Simulation summary

With r²SCAN on HSE06 geometries, we obtain for the yttrium–hydrogen complex (Y_Al–H_i) in wurtzite aluminum nitride [P6_3mc] (charge 0, spin 1/2, about Cs symmetry, nucleus: Y with 1 H at 2.15 Å and 5 N at 2.16 to 2.90 Å, part of the defect, 2.15 Å from the atom with the most spin) (remark: this charge is never the stable one) a net spin on the atom (in its Voronoi cell) of 0.018 electrons. Calculations on the reaction Si-O + HBr → Si-Br + H-O of one molecule with one Si-O bond in organosilicate glass (SiCOH) with one methyl group to three Si (modelled as Si30C10O55H30) (at one 1.62 Å bond picked as typical, with the attacked Si bonded to 4 O, and the leaving O to 2 Si at an angle of 137° to the bond, before the molecule comes) with r²SCAN+rVV10 (remark: the glass is a bond-switching model) yield a Bader charge of the attacked Si of 3.27 e and a Bader charge of the leaving O of -1.63 e. With HSE06 on r²SCAN geometries, we obtain for an In atom (with a share of the trapped electrons; neighbours O at 2.10, 2.24, 2.28 and 2.46 Å; nearest metal Ga at 2.62 Å; 2.2 Å from the defect) at an O vacancy holding one H (charge -1; as H on metal; the missing O was bonded to 3 In and 1 Ga; nearest metals Ga at 1.8 Å, In at 2.2 Å, In at 2.4 Å, In at 2.5 Å and Ga at 3.4 Å) in amorphous indium gallium zinc oxide with an atomic ratio of In:Ga:Zn = 2:1:2 (remark: such values missed their lab check, which had only other elements; a learned potential made the glass; it may ionize in a larger cell; metals trap two of the electrons, and in HSE06 such forms are almost never as stable as charge +1) a quadrupole coupling C_Q of ¹¹⁵In of -438 MHz and a field-gradient asymmetry η of 0.31. Calculations on sodium on the aluminum site (Na_Al) in sapphire (aluminum oxide) (total magnetic moment 3 μB for q = +1 and 2 μB for q = 0) with DFT (r2SCAN) (remark: the spin is unsure; such barriers missed their lab check, and real ones can be far lower) yield a classical capture barrier from the configuration-coordinate curves (hole capture at charge 0) of 0.06 eV. Calculations on an O atom (neighbours Ga at 1.93 Å (which has 3 O), Zn at 2.06 Å (5 O), In at 2.11 Å (6 O), In at 2.30 Å (6 O); 3.07 Å from the defect) at an O vacancy (charge 0; the missing O was bonded to 1 In, 1 Ga and 1 Zn; nearest metals Ga at 1.7 Å, Zn at 1.9 Å, In at 2.4 Å, Zn at 3.0 Å and Zn at 3.5 Å) in amorphous indium gallium zinc oxide with an atomic ratio of In:Ga:Zn = 4:2:3 with LAK on r²SCAN geometries (remark: such values missed their lab check; a learned potential made the glass) yield a quadrupole coupling C_Q of ¹⁷O of -2.07 MHz and a field-gradient asymmetry η of 0.61. With hybrid DFT (HSE06), we obtain for V_Al defect in the interface region of Al2O3 on Al0.25Ga0.75N(0001) (3.4 Å deep in Al0.25Ga0.75N from interface 1, the Ga-polar (0001) face of Al0.25Ga0.75N in contact with Al2O3, 4-fold N coordinated) (remark: one site in one model; the defect moves or rebonds away from this site; this method missed its lab check) a transition level above valence band of Al0.25Ga0.75N (+4/+3) of 0.28 eV, a transition level below conduction band of Al0.25Ga0.75N (+4/+3) of 3.43 eV, a transition level above valence band of amorphous Al2O3 (+4/+3) of 0.50 eV and a transition level below conduction band of amorphous Al2O3 (+4/+3) of 4.94 eV. With PBE0-D3(BJ)/SMD//B3LYP-D4, we obtain for Si–Ge scission in SiGe by F⁻(aq) with NH4⁺(aq) (cluster model: SiH(GeH3)2-GeH3) (associative route in 1 M pre-associated etchant with 3 extra explicit solvent waters) (remark: this method missed its lab check; no saddle was found, so a constrained structure stands in for it; in ωB97M-V/SMD it lies below a neighboring minimum, so is no barrier from that side) a Gibbs energy of the first transition state relative to the separated reactants (Si-F forms, 25 °C) of 60.4 kJ/mol. Calculations on an In atom (bonded to 5 O; 3.69 Å from the defect) at interstitial H (charge +1; as a hydroxyl; nearest metals Ga at 2.4 Å, Ga at 2.6 Å, In at 2.8 Å, In at 3.1 Å and Zn at 3.3 Å) in a-InGaZnO4 (low density, 5.24 g/cc) with DFT (r2SCAN) (remark: not checked against measurements; a learned potential made the glass; includes a lasting rearrangement of the glass; without the cell's charged background, about 0.2 eV higher per unit of positive charge; with the core hole its sign may differ) yield an initial-state In 1s binding-energy shift (relative to its element's mean in the defect-free film) of 0.54 eV and an initial-state In 1s binding-energy shift (relative to the same atom without the defect) of 0.11 eV. Calculations on the reaction O(surface) + Cl2(g) → 2 Cl(surface) + 1/2 O2(g) on chlorine-modified α-MoO3(010) (0.8 O/nm² of the bare surface replaced, each by 2 Cl) (1.29 nm² supercell) with r²SCAN+rVV10 (remark: not checked against measurements; a rebuilt layer, which a real surface needn't reach; the slab may be too thin) yield a mean reaction energy (from zero up to this coverage) of 1.10 eV. With TASK, we obtain for a V_O defect in the vicinity of the interface between a-Al2O3 and the (11-20) surface of ZnO (within a-Al2O3, 4.2 Å beyond interface 2, first shell of 3 Al) (remark: one site in one model; not converged with the cell's size; a lower structure may be missing; the same calculation in HSE06 missed its lab check) an effective correlation energy U (charge +1) of -2.38 eV. Calculations on the intermediate in the aqueous cleavage of the Ge-Si bond of GeH2(SiH3)-SiH3 (a cluster model of SiGe) by OH⁻ (4 further explicit waters, etchant at 1 mol/L, direct path with no adduct; at this point: with the bond broken and a new group on the center) with B3LYP-D4/C-PCM yield a Ge-Si distance (bond to the leaving group) of 4.191 Å, a Ge-O distance (new bond) of 1.840 Å and an angle between the new bond and the bond to the leaving group of 50 degrees. Calculations on HfHNF* on Hf/N-terminated HfN(100) with rev-vdW-DF2 (remark: this method missed its lab check) yield a formation energy (against Hf(s), HF(g), NH3(g) and H2(g)) of -3.40 eV. With r²SCAN + Kubo-Greenwood on PBEsol geometries, we obtain for amorphous solid Ti36Al24C40 (melt-quenched, static structure) (remark: this method missed its lab check on glasses; some light atoms bonded to each other; not fully relaxed; a learned potential made the glass) a residual resistivity of 265 μΩ cm. With DD-PBE0 on HSE06 geometries, we obtain for the boron–sulfur complex (B_Si–S_O) in low quartz (silicon dioxide) (charge +2, spin 1/2, about C1 symmetry, nucleus: S with 1 O at 1.58 Å and 1 Si at 2.36 Å, part of the defect and with the most spin) (remark: the isotropic part lacks core polarization) an isotropic ³³S hyperfine coupling a of 47.9 MHz and an axial ³³S hyperfine coupling b (A∥ = a + 2b) of 82.8 MHz. With binary-encounter-Bethe (BEB) theory on G0W0 levels//ωB97X-D3(BJ), we obtain for gaseous PMe2(iPr) (name: isopropyldimethylphosphine) (remark: this method missed its lab check) a peak total electron-impact ionization cross section of 19.6 Å². Calculations on chromium on the boron site (Cr_B) in zinc-blende boron nitride (charge 0, spin 3/2, about C2v symmetry, nucleus: B with 4 N at 1.53 to 1.59 Å, 2.55 Å from the atom with the most spin, mean of 4 alike) with hybrid DFT (HSE06) (remark: in a test radical the isotropic part was over 25% off the all-electron value) yield a principal ¹¹B hyperfine value (smallest in size) of 2.38 MHz, a principal ¹¹B hyperfine value (middle in size) of 2.56 MHz, a principal ¹¹B hyperfine value (largest in size) of 6.94 MHz and a core-polarization part of the isotropic ¹¹B hyperfine coupling of -0.23 MHz. Calculations on an O atom (bonded to 2 Ga and 2 Zn; 2.67 Å from the defect) at an O vacancy holding one H (charge -1; as H on metal; the missing O was bonded to 1 Ga and 3 Zn; nearest metals Ga at 1.6 Å, Zn at 1.7 Å, Zn at 2.1 Å, Zn at 2.2 Å and Zn at 3.0 Å) in amorphous Ga-Zn oxide (Ga:Zn = 1:5) with HSE06 on r²SCAN geometries (remark: such values missed their lab check; a learned potential made the glass; it may ionize in a larger cell; metals trap two of the electrons, and in HSE06 such forms are almost never as stable as charge +1) yield a quadrupole coupling C_Q of ¹⁷O of 3.65 MHz. Calculations on W on Hf's site in HfO2 [Pca21] (net spin 1 μB at charge -5 and 0 μB at charge -6) with DFT (r2SCAN) (remark: one charge is never the lowest (negative U); the same atoms are lower as another defect; an unsure charge correction; one charge would lose its carrier to a band; such energies were too low in their lab check) yield a vertical photoionization energy (electron release from charge -6) of 1.04 eV and a vertical emission energy if radiative (hole capture at charge -6) of 3.90 eV. Calculations on copper in an interstitial position (Cu_i) in cubic scandia (in the lowest-energy configuration along its migration path) with hybrid DFT (HSE06) (remark: a rival form or path lies close; not checked against measurements) yield a relaxation volume (charge +2, Fermi level at the valence band top) of 8.7 Å³ and a relaxation volume (charge +2, Fermi level at the conduction band bottom) of 11.3 Å³. Calculations on carbon in an interstitial position (C_i) in AlGaSb2 [P-4m2] (chemically ordered alloy) with DD-RSH-CAM (remark: a lower state may be missing; this method missed its lab check) yield a highest stable charge of 1 e. Calculations on Al-doped orthorhombic Pbcn HfO2 with 12.5% of cation sites doped and charge-compensating O vacancies on 3.12% of O sites (0% biaxial strain relative to the polar phase's (001) plane, lowest-energy orientation for this phase, one Hf28Al4O62 SQS cell) with DFT (PBEsol) (remark: not checked against measurements) yield a calculated band gap (counting any defect levels) of 4.09 eV. With PBE0-D3(BJ)//ωB97X-D3(BJ), we obtain for the gas-phase reaction Mo((CH3)3CN)2(N(CH3)2)2 + SiH3OH → Mo((CH3)3CNH)((CH3)3CN)(N(CH3)2)2(OSiH3) (second reactant: a molecular model of a lone silanol, in its smallest model; surface modeled: silica) (remark: not checked against measurements) a reaction enthalpy at 298 K of -47.1 kJ/mol. Calculations on a Ga atom (bonded to 4 O; 3.43 Å from the defect) at an O vacancy (charge 0; the missing O was bonded to 3 In and 1 Ga; nearest metals In at 1.7 Å, In at 2.0 Å, In at 2.4 Å, Ga at 2.4 Å and Ga at 3.4 Å) in non-crystalline In-Ga oxide of metal composition In:Ga = 1:1 with HSE06 on r²SCAN geometries (remark: such values missed their lab check; a learned potential made the glass) yield a quadrupole coupling C_Q of ⁷¹Ga of 17.8 MHz. With HSE06 ΔSCF, we obtain for a Ge atom (bonded to 2 Si at 2.40 to 2.45 Å and 1 Ge at 2.48 Å; 0.0 Å from the defect's centre; 1.0 Å into the Si0.75Ge0.25 from the interface) at a Ge dangling bond (backed by two Si and one Ge) (charge -1; 1.0 Å into the Si0.75Ge0.25 from the interface) in a stack of relaxed-Si0.75Ge0.25(001)/SiO2 heterostructure (remark: atoms' shifts narrowly missed their lab check; one small model of the interface; the alloy is an ordered stand-in) a core-level Ge 2p binding-energy shift (relative to the mean line inside the Si0.75Ge0.25 without the defect) of -1.52 eV.